First-principles data

r2SCAN+rVV10 gives a CdBr2(0001) [4H polytype]/hexagonal CdS(10-10) stack an ideal work of separation (W_sep) of 0.253 J m⁻², a shortest interatomic distance across the interface of 3.27 angstrom and an interface dipole potential step ΔV of -0.584 eV.
r2SCAN+rVV10 predicts that Pt(001) on Ca-ended CaSnO3(010) (orthorhombic perovskite structure) has an interfacial distance of 2.41 angstrom.
r2SCAN+rVV10 predicts that a Mo2C(010)/AlGaN2(010) [wurtzite (10-10)] stack (remark: this method failed a lab check: work of separation) has an ideal work of separation (W_sep) of 3.20 J m⁻².
r2SCAN+rVV10 with HSE06 band edges predicts that PdSe2 monolayer/TaSe2 (remark: this method failed a lab check: a barrier's change between two contacts, against spectra) has an electron injection barrier of 1.67 eV and a hole injection barrier of 0.571 eV.